{"formula": "adsorbate-free W(100)", "case": "one impact of a neutral 8 eV He atom, incident along the normal, on a line that passes 0.46 Å from W at the top and 1.80 Å from W 1.5 Å below the top, slab at 0 K", "xc": "r2SCAN molecular dynamics", "remark": "not checked against measurements; one trajectory, not a mean", "reflected He kinetic energy [eV]": 7.52, "E_f/Ei of the scattered He [%]": 94.0, "outgoing angle of the reflected helium atom with respect to the surface normal [deg]": 39, "scattering angle θ of reflected helium (from the direction of incidence) [deg]": 141}